First-principles data

Compound	Space group	Theory	Result	expt.
rock-salt MgS	Fm-3m	DFT-r2SCAN	electronic dielectric permittivity εel (r2SCAN meta-GGA) 4.91	electronic permittivity 5.11 (rock-salt)
TaRe	Pm-3m	DFT-r2SCAN	volume per atom 16 Å^3/atom	-